HfZrN$_{2}$Cl$_{2}$ (C2/m, #12), two-dimensional (2D) nanosheet, 2 monolayers | rev-vdW-DF2 | ionization potential (IP): 6.82 eV
Pb$_{2}$Si$_{3}$C$_{5}$(100) slab (C2, #5), 15.0 Å slab | HSE06@PBE | ionization potential (IP): 4.39 eV
YSc$_{2}$AlN$_{4}$(010) slab (Cm, #8), 7.9 Å slab | revPBE | ionization potential (IP): 2.78 eV
ScGaZnO$_{4}$(11-20) slab (R3m, #160), 8.2 Å slab | GGA-PBEsol | ionization potential (IP): 5.93 eV